Computed values

Compound & Space group & Theory & Result \\
\hline
Fe3 Ge1 V2 & P6$_{3}$/mmc & r²SCAN & interband contribution to ε$_{2}$ at 0.5 eV 79; interband contribution to ε$_{2}$ at 0.75 eV 57; interband contribution to ε$_{2}$ at 1 eV 40; interband contribution to ε$_{2}$ at 1.25 eV 31; interband contribution to ε$_{2}$ at 1.5 eV 27; interband contribution to ε$_{2}$ at 2 eV 22 \\
Nb4AlC2As & P-6m2 & r²SCAN & interband contribution to ε$_{2}$ at 0.5 eV 29; interband contribution to ε$_{2}$ at 0.75 eV 43; interband contribution to ε$_{2}$ at 1 eV 34; interband contribution to ε$_{2}$ at 1.25 eV 30; interband contribution to ε$_{2}$ at 1.5 eV 22; interband contribution to ε$_{2}$ at 2 eV 23 \\
Co3 Mn2 Zn1 & Cmmm & r²SCAN & interband contribution to ε$_{2}$ at 0.5 eV 47; interband contribution to ε$_{2}$ at 0.75 eV 32; interband contribution to ε$_{2}$ at 1 eV 27; interband contribution to ε$_{2}$ at 1.25 eV 22; interband contribution to ε$_{2}$ at 1.5 eV 19; interband contribution to ε$_{2}$ at 2 eV 16 \\
Cu3 Ga2 Pd4 & P$\bar{3}$m1 & r²SCAN & interband contribution to ε$_{2}$ at 0.5 eV 57; interband contribution to ε$_{2}$ at 0.75 eV 49; interband contribution to ε$_{2}$ at 1 eV 44; interband contribution to ε$_{2}$ at 1.25 eV 28; interband contribution to ε$_{2}$ at 1.5 eV 16; interband contribution to ε$_{2}$ at 2 eV 11 \\
Ag1 Cs2 I1 & Cmcm & r2SCAN+rVV10 & interband contribution to ε$_{2}$ at 3 eV 2.8; interband contribution to ε$_{2}$ at 5 eV 1.5 \\
Ge1 La1 Rh2 Sn1 & P4/nmm & r²SCAN & interband contribution to ε$_{2}$ at 3 eV 11; interband contribution to ε$_{2}$ at 5 eV 8.7 \\
Au1 Mg5 Pt6 & Immm & r²SCAN & interband contribution to ε$_{2}$ at 3 eV 11; interband contribution to ε$_{2}$ at 5 eV 5.8 \\
Ca1 Mg1 Zn1 & Pbcm & r²SCAN & interband contribution to ε$_{2}$ at 3 eV 3.9; interband contribution to ε$_{2}$ at 5 eV 3.1 \\